Calculated properties

rhombohedral LaAlO3 in R-3c, interstitial K, in the lowest form on its migration path
functional: hybrid DFT (HSE06)
remark: rough, as the host's stress is far from linear; a rival form or path lies close; not checked against measurements
relaxation volume in charge state +1 with the Fermi level at the valence band maximum: 26.6 Å3
relaxation volume (charge state +1, electron reservoir at the CBM): 25.1 Å3

α-quartz SiO2 in P3221, P on Si's site next to S on O's site, in its lowest form at each charge
functional: hybrid DFT (HSE06)
remark: not checked against measurements
relaxation volume in charge state -1 with the Fermi level at the valence band maximum: 34.5 Å3
relaxation volume (charge state -1, electron reservoir at the CBM): 17.7 Å3
linear strain dependence of the formation energy under in-plane biaxial tension on (001), defect charge -1, Fermi level pinned at the valence band edge: -104 meV/%
strain sensitivity of the defect formation energy under [100] uniaxial tensile stress, signed minimum over orientations (q = -1, Fermi level at VBM): -74 meV/%
max ∂E_form/∂ε for [100] uniaxial stress, tension positive, maximum taken over orientations, charge state q = -1, εF = VBM: -31 meV/%

W in Pm-3n, He migration by the interstitial mechanism, at the highest saddle for diffusion in three dimensions, He next to 5 W
functional: DFT (r2SCAN)
remark: rough, from a coarse k-mesh
relaxation volume: 4.9 Å3

diamond-cubic Ge in Fd-3m, Al on Ge's site next to a vacancy of Ge, in its lowest form at each charge
functional: hybrid DFT (HSE06)
relaxation volume in charge state -2 with the Fermi level at the valence band maximum: -27.1 Å3
relaxation volume (charge state -2, electron reservoir at the CBM): -43.3 Å3
lower bound over defect orientations of the formation energy change per unit tensile biaxial strain in the (001) plane, charge -2, Fermi level at VBM: 135 meV/%
largest (most positive) strain derivative of the formation energy among defect orientations, (001) biaxial tension, charge state -2, Fermi level at the valence band maximum: 171 meV/%
strain sensitivity of the defect formation energy under [110] uniaxial tensile stress, signed minimum over orientations (q = -2, Fermi level at VBM): -18 meV/%
max ∂E_form/∂ε for [110] uniaxial stress, tension positive, maximum taken over orientations, charge state q = -2, εF = VBM: 150 meV/%

gallium arsenide (GaAs), Be-Te pair (Be_Ga–Te_As), minimum-energy configuration at every charge state
functional: hybrid DFT (HSE06)
defect relaxation volume for q = 0: -1.1 Å3
strain derivative of the formation energy in charge state 0 under tensile biaxial strain in the (001) plane: 6 meV/%
lowest slope of formation energy vs. tensile strain among defect orientations, uniaxial stress along [110], charge 0: 2 meV/%
strain sensitivity of the defect formation energy under [110] uniaxial tensile stress, signed maximum over orientations (q = 0): 4 meV/%

WSi2 in I4/mmm, interstitial H, most stable site, H next to 2 Si and 2 W
functional: DFT (r2SCAN)
remark: rough, from a coarse k-mesh
relaxation volume: 3.0 Å3

Al6Re in Cmcm, #63, O-vacancy pair (O_i–V_Al), vacancy on the 8g Al site, in a hole beside the vacant site
functional: DFT (r2SCAN)
point-defect relaxation volume from a 224-site supercell calculation: 6.8 Å3
shortest defect–Al distance: 1.87 Å
d(O–vac): 3.24 Å

monoclinic hafnium oxide in P2_1/c, #14, F-Y pair (F_O–Y_Hf), minimum-energy configuration at every charge state
functional: hybrid DFT (HSE06)
remark: not checked against measurements
relaxation volume in charge state -1 with the Fermi level at the valence band maximum: 8.7 Å3
relaxation volume (charge state -1, electron reservoir at the CBM): 8.6 Å3

α-Al2O3 in R-3c, Pb on Al's site, in its lowest form at each charge
functional: DD-r²SCAN
remark: not checked against measurements
defect relaxation volume for q = 0: 14.9 Å3

bixbyite yttrium oxide, F-Hf pair (F_O–Hf_Y), minimum-energy configuration at every charge state
functional: DFT (r2SCAN)
remark: the pair may not be bound; not checked against measurements
relaxation volume in charge state +2 with the Fermi level at the valence band maximum: -5.2 Å3
relaxation volume (charge state +2, electron reservoir at the CBM): 3.5 Å3
lower bound over defect orientations of the formation energy change per unit tensile biaxial strain in the (001) plane, charge +2, Fermi level at VBM: 38 meV/%
largest (most positive) strain derivative of the formation energy among defect orientations, (001) biaxial tension, charge state +2, Fermi level at the valence band maximum: 58 meV/%
strain sensitivity of the defect formation energy under [110] uniaxial tensile stress, signed minimum over orientations (q = +2, Fermi level at VBM): 10 meV/%
max ∂E_form/∂ε for [110] uniaxial stress, tension positive, maximum taken over orientations, charge state q = +2, εF = VBM: 24 meV/%

cubic diamond (carbon), B-Sn pair (B_C–Sn_C), minimum-energy configuration at every charge state
functional: DFT (r2SCAN)
remark: the pair may not be bound
relaxation volume in charge state -1 with the Fermi level at the valence band maximum: 18.6 Å3
relaxation volume (charge state -1, electron reservoir at the CBM): 17.8 Å3
linear strain dependence of the formation energy under in-plane biaxial tension on (001), defect charge -1, Fermi level pinned at the valence band edge: -934 meV/%
strain sensitivity of the defect formation energy under [110] uniaxial tensile stress, signed minimum over orientations (q = -1, Fermi level at VBM): -464 meV/%
max ∂E_form/∂ε for [110] uniaxial stress, tension positive, maximum taken over orientations, charge state q = -1, εF = VBM: -458 meV/%

tetragonal rutile tin dioxide, substitutional Os on the Sn site (Os_Sn), minimum-energy configuration at every charge state
functional: DFT (r2SCAN)
remark: not checked against measurements
relaxation volume in charge state +1 with the Fermi level at the valence band maximum: -4.4 Å3
relaxation volume (charge state +1, electron reservoir at the CBM): 4.2 Å3